Computed values

Compound	Symmetry	Functional	Volume [Å³ per atom]
Pd2Cu2Zn7	#44	DFT-r2SCAN	13.9
Fr2LiGdBr6	#225	r²SCAN+rVV10	33.9
Sr3MnBr8	#21	r²SCAN+U+rVV10	37.1
YPd8Pt4	I4/mmm	DFT-r2SCAN	16.5